Calculated properties

Na₂ZnTiO₄ (#82)
functional: r2SCAN shifted to the HSE06 gap
lowest photon energy with direct absorption coefficient α_dir ≥ 1 μm⁻¹: 5.81 eV
computed excess of the optical onset over the energy gap: 0.65 eV
lowest photon energy with direct absorption coefficient α_dir ≥ 10 μm⁻¹: 6.25 eV
α at 589 nm (direct transitions only): 0.00 per μm
ideal solar conversion efficiency of a 0.5 micron thick PV cell without phonon-assisted absorption: 0.0 %

Pd₈AlBi₂ (#12)
functional: r²SCAN
reflectivity at 450 nm: 54 %
reflectivity at 550 nm: 59 %
reflectivity at 633 nm: 62 %
reflectivity at 650 nm: 63 %

La₂Pd₄PtSn₃ (#115)
functional: r²SCAN
average QTAIM atomic volume of La: 22.7 Å3
average QTAIM atomic volume of Pd: 21.5 Å3
average QTAIM atomic volume of Pt: 23.3 Å3
average QTAIM atomic volume of Sn: 21.6 Å3

La2ZnGa (P4/mmm)
functional: r²SCAN
Fermi-level density of states: 0.97 per eV per atom

SrNi₂Al₉ (#191)
functional: r²SCAN
interband contribution to ε2 at 3 eV: 18
interband contribution to ε2 at 5 eV: 5.6

delafossite CuFeO2 (R-3m)
functional: r2SCAN+U shifted to the HSE06 gap
refractive index at 589 nm (E ⊥ c): 3.59
refractive index for 589 nm light polarised parallel to the c-axis: 3.36

KNa₇Pb₂O₇ (#14)
functional: r²SCAN
E(VB) − E(VB−1): 0.00 eV

C₁₁H₁₀ClN₃O (#2)
functional: r2SCAN+rVV10
electron effective mass: 5.40 m_e

RbCoTiTe₃ (#11)
functional: r2SCAN+rVV10
Co spin moment magnitude (with SOC): 1.86 μ_B

FeCrO₂Cl₂ (#25)
functional: r2SCAN+U+rVV10
Fe-site Vzz: -3.05 ×10²¹ V/m²
η of the EFG at Fe: 0.53
Cr-site Vzz: -3.38 ×10²¹ V/m²
η of the EFG at Cr: 0.16
absolute value of eQV_zz/h at the chromium nucleus: 12.3 MHz
highest NQR transition frequency for Cr: 6.16 MHz

CsLiUI6 (P-31c)
functional: r2SCAN+U
energy above the ground-state hull: 37 meV per atom
density: 4.12 g/cc

Ba₃Ag₉Ga₂ (#71)
functional: r²SCAN
volume: 24.1 Å^3/atom

KCuPO₄ (#61)
functional: r2SCAN+U
mean combined spin moment of each Cu atom and the polarization it induces: 1 μ_B

CaMg₂Pt (#63)
functional: r²SCAN
wavelength at the reflectance minimum: 410 nm
reflectance at the dip minimum: 44 %

V₆O₇F₅ (#1)
functional: r2SCAN+U
Curie transition temperature: 257 K
T_MFA: 399 K
Weiss temperature: 328 K
magnon bandwidth: 305 meV
stiffness constant D in the magnon dispersion E = Dq²: 156 meV Å²
Aex: 3.6 pJ/m

fcc Ir
functional: r²SCAN
ε1 at 633 nm: -21
imaginary part of the dielectric function at 633 nm: 36